Computed values

orthorhombic KGaH4 (No. 62)
functional: the RPA on a reaction (on r²SCAN's orbitals)
average energy to remove all H2 in the random phase approximation: 0.53 eV per molecule

cubic Ti3SnO (No. 221), double counting: fixed, bands: r2scan, kelvin: 600
functional: r²SCAN+DMFT at 600 K with a fixed double counting
magnetic-ion character at the poorer band edge in DMFT, set to 0 if gapless or if a wide band determines the gap: 0.00 %